First-principles data

crystal & system & functional & remark & result \\
\hline
a-InGaZnO (In:Ga:Zn = 5:1:6) & Ga atom (bonded to 4 O at 1.82 to 1.88 Å), quenched structure 4, no defects & DFT-r2SCAN & such values missed their lab check; a learned potential made the glass & quadrupole coupling C_Q of ⁷¹Ga 25.6 MHz; field-gradient asymmetry η 0.08 \\
InGaZnO$_4$ (amorphous, low density, 4.75 g/cm³) & Ga atom (bonded to 4 O; 3.33 Å from the defect) at interstitial H (charge -1; as a hydroxyl; nearest metals Ga at 2.4 Å, Zn at 2.7 Å, In at 2.7 Å, In at 2.9 Å and Ga at 2.9 Å) & DFT-r2SCAN & such values missed their lab check; a learned potential made the glass; it may ionize in a larger cell; metals trap two of the electrons, and in HSE06 such forms are almost never as stable as charge +1 & quadrupole coupling C_Q of ⁷¹Ga -16.0 MHz; field-gradient asymmetry η 0.29 \\
amorphous Ga$_2$O$_3$ & Ga atom (bonded to 5 O; 3.54 Å from the defect) at an O vacancy holding two H (charge 0; as two H on metals; the missing O was bonded to 3 Ga; nearest metals Ga at 1.7 Å, Ga at 1.9 Å, Ga at 2.1 Å, Ga at 2.9 Å and Ga at 3.2 Å) & HSE06 on r2SCAN geometries & such values missed their lab check; a learned potential made the glass & quadrupole coupling C_Q of ⁷¹Ga -18.7 MHz \\
amorphous Ga-Zn mixed oxide with a molar Ga-to-Zn ratio of 2:1 & Ga atom (bonded to 5 O at 1.87 to 2.04 Å), quenched structure 2, no defects & DFT-r2SCAN & such values missed their lab check; a learned potential made the glass & quadrupole coupling C_Q of ⁷¹Ga 9.5 MHz; field-gradient asymmetry η 0.88 \\
a-InGaZnO (In:Ga:Zn = 1:3:2) & Ga atom (bonded to 4 O; 3.38 Å from the defect) at an O vacancy (charge +2; the missing O was bonded to 1 Ga and 2 Zn; nearest metals Zn at 2.4 Å, Zn at 2.6 Å, Ga at 2.8 Å, Ga at 3.4 Å and Ga at 3.4 Å) & LAK on r2SCAN geometries & such values missed their lab check; a learned potential made the glass & quadrupole coupling C_Q of ⁷¹Ga 9.7 MHz \\
amorphous Ga-Zn mixed oxide with a molar Ga-to-Zn ratio of 5:1 & Ga atom (bonded to 4 O; 3.76 Å from the defect) at interstitial H (charge -1; as H on metal; nearest metals Ga at 1.7 Å, Ga at 2.0 Å, Ga at 2.5 Å, Zn at 2.9 Å and Ga at 3.1 Å) & LAK on r2SCAN geometries & such values missed their lab check; a learned potential made the glass; usually not the lowest form at this charge & quadrupole coupling C_Q of ⁷¹Ga -14.6 MHz \\
a-InGaZnO (In:Ga:Zn = 4:1:1) & Ga atom (bonded to 4 O at 1.85 to 1.91 Å), quenched structure 2, no defects & r2SCAN with semicore states & such values missed their lab check; a learned potential made the glass & quadrupole coupling C_Q of ⁷¹Ga 34.4 MHz \\
amorphous In-Ga mixed oxide with a molar In-to-Ga ratio of 1:2 & Ga atom (bonded to 4 O at 1.85 to 1.88 Å), quenched structure 2, no defects & r2SCAN with semicore states & such values missed their lab check; a learned potential made the glass & quadrupole coupling C_Q of ⁷¹Ga 11.0 MHz \\
amorphous In-Ga-Zn oxide (In:Ga:Zn = 2:3:1) & Ga atom (bonded to 5 O and 1 H; to 4 O without the defect; 1.87 Å from the defect) at interstitial H (charge -1; as H on metal; nearest metals Zn at 1.6 Å, Ga at 1.9 Å, Zn at 2.3 Å, Ga at 2.8 Å and Ga at 3.0 Å) & HSE06 on r2SCAN geometries & such values missed their lab check; a learned potential made the glass; usually not the lowest form at this charge & quadrupole coupling C_Q of ⁷¹Ga -19.3 MHz \\
amorphous In-Ga-Zn oxide (In:Ga:Zn = 2:2:1) & Ga atom (bonded to 5 O; 3.25 Å from the defect) at interstitial H (charge -1; as H on metal; nearest metals Ga at 1.6 Å, In at 1.9 Å, Ga at 2.7 Å, Zn at 3.1 Å and Ga at 3.2 Å) & HSE06 on r2SCAN geometries & such values missed their lab check; a learned potential made the glass; usually not the lowest form at this charge & quadrupole coupling C_Q of ⁷¹Ga -10.8 MHz \\
amorphous In-Ga-Zn oxide (In:Ga:Zn = 2:1:1) & Ga atom (with a share of the trapped electrons; neighbours O at 1.82, 1.90 and 1.95 Å; nearest metal In at 2.71 Å; 1.67 Å from the defect) at an O vacancy (charge 0; the missing O was bonded to 1 In and 2 Ga; nearest metals In at 1.5 Å, Ga at 1.7 Å, Ga at 2.8 Å, Zn at 3.2 Å and Zn at 3.3 Å) & HSE06 on r2SCAN geometries & such values missed their lab check; a learned potential made the glass & quadrupole coupling C_Q of ⁷¹Ga -17.6 MHz; field-gradient asymmetry η 0.70 \\
amorphous In-Ga oxide (In:Ga = 1:1) & Ga atom (bonded to 5 O at 1.82 to 2.15 Å), defect-free, quenched sample 1 & LAK on r2SCAN geometries & such values missed their lab check; a learned potential made the glass & quadrupole coupling C_Q of ⁷¹Ga -19.5 MHz \\
a-InGaZnO (In:Ga:Zn = 3:1:1) & Ga atom (bonded to 4 O at 1.81 to 1.87 Å) (the lower in coupling of 2 such), quenched structure 3, no defects & LAK on r2SCAN geometries & such values missed their lab check; a learned potential made the glass & quadrupole coupling C_Q of ⁷¹Ga -11.8 MHz \\